Computed values

Crystal	Space group	Case	Functional	Remark	Calculated band gap [eV]	experimental value
wulfenite (PbMoO4)	I41/a	-	HSE06@PBE	-	3.8	-
Sn2CdMgP2As2	P1	uniaxial [100] strain of +1.5%	PBEsol	-	0.4	-
Pd2GaNb	F222	-	r2SCAN+SOC	-	0.0	-
Cu2CoCrO4	C2/m	-	PBEsol+U	doubtful: the run may have ended in a false, metastable or unconverged electronic or spin state	0.0	-
K4HClBr2	P2/m	-	M06-SX	-	5.0	-
Pb4SnGe5	R3m	-	HSE06	-	0.0	-
AlV3C2	P6_3/mmc	-	HSE06	-	0.0	-
Ge5C3	Cm	(001)-plane biaxial strain: -1%	r2SCAN	-	0.0	-
Li3NbO4	I4/mmm	at 4.5 GPa	rev-vdW-DF2	doubtful: the run may have ended in a false, metastable or unconverged electronic or spin state	0.0	-
SnRuSc2	P4/mmm	-	HSE06	-	0.0	-
Al5P3AsSb	R3m	-	GW (G₀W₀@r2SCAN)	-	1.0	-
BiAgSrBa	F-43m	-	GW (G₀W₀@r2SCAN)	-	0.4	-
ZrHfMg2N4	P2/m	-	HSE06	-	2.1	-
Ir4Ru2CrTi	P4/mmm	-	HSE06	-	0.0	-
Ir3Pt3GeSi2	P-62m	-	HSE03+SOC	-	0.0	-
L12 Cu3Pd	-	-	HSE03	-	0.0	Cu3Pd (Fm-3m): band gap 0 eV (a metal, no gap)
BiO2 (bismuth dioxide)	C2/c	uniaxial [001] strain of +3%	optB86b-vdW	-	1.4	unstrained BiO2 (monoclinic, C2/c): optical gap 2.0 eV (powder, UV-Vis diffuse reflectance)
SO2	P212121	+4.5% shear strain between [001] and [010]	HSE06+D3	-	4.5	-
Li2MgZnH6	R3	at 3 GPa	r2SCAN+D4	-	3.0	-
Pb2Sn2Se2TeS	Cm	+0.8% uniaxial strain along [010]	r2SCAN0	-	1.4	-
AgSnGaF6	P312	at 15 GPa	HSE06	-	3.3	-
zinc blende magnesium selenide	-	(111)-plane biaxial strain: +2.25%	GW (G₀W₀@HSE06)	-	4.3	unstrained MgSe (zincblende, F-43m): band gap 4.0 eV
Ga2S3 (gallium(III) sulfide)	Imm2	+1% biaxial strain in (001), no Poisson relaxation	GW (G₀W₀@r2SCAN)	-	3.0	unstrained Ga2S3 (α): band gap 3.42 eV (77 K, transmission and reflectivity)
Zn3Cd2Te5	I-4m2	applied [100]–[001] shear of +1.2%	r2SCAN+SOC	-	1.1	Cd0.4Zn0.6Te (alloy, zinc blende, F-43m): optical gap 1.7 eV (film, direct; thermally evaporated, annealed at 400 C in Ar, UV-VIS-NIR spectroscopy)